First-principles data

DFT (r2SCAN) run on Si located at the Σ5 (001) twist grain boundary of bcc Mo, one solute per 0.99 nm² of GB, occupying the Mo site that is most compressed (remark: this method missed its lab check) finished: energy of the segregated solute minus that of the solute on a substitutional site in bulk Mo = -0.56 eV